DFT results

At the one-shot HSE06 on r2SCAN+rVV10 orbitals and geometries level, a free-standing (101) film of 8 cation layers cut from polar orthorhombic (Pca21) HfO2 (polar axis c, with 3 HCl taken up on each face per 36 Å² cell) (remark: not checked against measurements) shows a parent-crystal ΔE vs. bulk monoclinic (P21/c) of 71.9 meV per cation.